r2SCAN+rVV10 run on NH2/NH-terminated β-Si3N4(0001) with 6.0 NH2 nm⁻² and 6.0 NH nm⁻², surface N atom (bonded to Si, and to W of the adsorbate; accepting an H bond from N; level with the adsorbate-free surface's top heavy atom) beside the adsorbed product of the step N-WCl4* + N2H4 → N-WCl3(NHNH2)* + HCl (earlier: WCl5 binds at N-H and loses Cl as HCl), adsorption density 0.67 nm⁻² (remark: the product may have lower forms) finished: bond length N-Si = 1.73 Å, bond length N-W (to the adsorbate) = 1.78 Å, hydrogen-bond length from H to its acceptor (accepted from N) = 1.76 Å